Computed values

Calculations on VK$_4$Br$_6$ (#167) with r2SCAN+U+rVV10 yield a mean V spin moment together with the spin it induces in its surroundings of 3 Bohr magnetons.